First-principles data

BInO$_2$ in P4$_1$ by DFT (r2SCAN) -> atomic volume 15.2 Å^3/atom
B$_4$FMgSc$_3$ in P3m1 by DFT (r2SCAN) -> atomic volume 12.5 Å^3/atom